DFT results

hexagonal InGaO3 (P63/mmc) | r²SCAN | elastic compliance sum S11 + S12 at 0 K 3.15 1/TPa | 0 K compliance matrix element S13 -1.49 1/TPa | 0 K compliance matrix element S33 4.87 1/TPa
alpha-SnO | r²SCAN+rVV10 | 0 K compliance matrix element S13 -2.06 1/TPa
low cristobalite (SiO2) | r²SCAN | elastic compliance sum S11 + S12 at 0 K 16.8 1/TPa | 0 K compliance matrix element S13 3.14 1/TPa | 0 K compliance matrix element S33 22.4 1/TPa